Simulation summary

crystal & symmetry & system & theory & remark & result \\
\hline
15R-SiC & R3m, #160 & niobium substitutional on silicon (site 2 of 5), 1 in 20 & r²SCAN & - & M_tot per cell 0.985 μ_B; largest local spin magnetic moment μ_spin 0.431 μ_B \\
orthorhombic SrBa2Cl6 & Immm, #71 & lanthanum substitutional on strontium, 1 in 4 & PBEsol & - & M_tot per cell 1 μ_B; largest local spin magnetic moment μ_spin 0.421 μ_B \\
KTeOF3 & P21 & Bi substituting for Te, 1 in 4 & r²SCAN & - & M_tot per cell 1 μ_B; largest local spin magnetic moment μ_spin 0.891 μ_B \\
Mg3Nb6O11 & P-3m1 & Er substituting for Nb, 1 in 12 & r²SCAN & doubtful & M_tot per cell 1.25 μ_B; largest local spin magnetic moment μ_spin 2.816 μ_B \\
rhombohedral SnBaO3 & R-3, #148 & neutral missing barium atom, 40-atom cell & MS2 & - & M_tot per cell 2 μ_B; largest local spin magnetic moment μ_spin 0.312 μ_B \\
Lu5Sn3 & P63/mcm & Ti substituting for Lu (8-fold site), 10% Ti & vdW-DF-cx & doubtful & M_tot per cell 0.968 μ_B; largest local spin magnetic moment μ_spin 0.801 μ_B \\
tetragonal WO3 & P4/ncc, #130 & rhodium substitutional on tungsten, 1 in 8 & BEEF-vdW & doubtful: the moment doesn't fit the electron count, so bands are partly filled on this k-mesh & M_tot per cell 2.778 μ_B; largest local spin magnetic moment μ_spin 1.041 μ_B \\
rhombohedral MoV2HfO6 & R3, #146 & tantalum substitutional on vanadium (site 1 of 2), 1 in 8 & r²SCAN & doubtful & M_tot per cell 8 μ_B; largest local spin magnetic moment μ_spin 2.356 μ_B \\
orthorhombic Ni6PtMn5 & Pmmm, #47 & neutral missing nickel atom (next to 6 Mn, 4 Ni and 2 Pt), 24-atom cell & HISS & - & M_tot per cell 48.95 μ_B; largest local spin magnetic moment μ_spin 4.154 μ_B \\
tetragonal MgRb2Cl2I2 & I4/mmm, #139 & sulfur substitutional on iodine, 1 in 10 & r²SCAN & - & M_tot per cell 1 μ_B \\
monoclinic Al7InN8 & Pm, #6 & carbon substitutional on nitrogen (site 2 of 8), 1 in 16 & DD-r2SCANH & - & M_tot per cell 1 μ_B; largest local spin magnetic moment μ_spin 0.375 μ_B \\
rhombohedral H4MnAs3NS6 & R3, #146 & phosphorus substitutional on nitrogen, 1 in 4 & r²SCAN & - & M_tot per cell 20 μ_B; largest local spin magnetic moment μ_spin 4.449 μ_B \\
K2TiWN4 & I-4 & neutral Ti-on-K antisite (site 1 of 2), 40-atom cell & vdW-DF2 & - & M_tot per cell 2.965 μ_B; largest local spin magnetic moment μ_spin 1.642 μ_B \\
L10 PtCo & P4/mmm, #123 & antimony substitutional on cobalt, 1 in 16 & r²SCAN & doubtful & M_tot per cell 36.66 μ_B \\
orthorhombic WBa2O5 & Pnma, #62 & scandium substitutional on tungsten, 1 in 4 & r2SCAN+D3(BJ) & - & M_tot per cell 3 μ_B; largest local spin magnetic moment μ_spin 0.869 μ_B \\
orthorhombic Sn2Pt2NbSc & Pmn21, #31 & neutral native scandium interstitial, 24-atom cell & PBEsol & doubtful: the moment doesn't fit the electron count, so bands are partly filled on this k-mesh & M_tot per cell 1.667 μ_B; largest local spin magnetic moment μ_spin 0.748 μ_B \\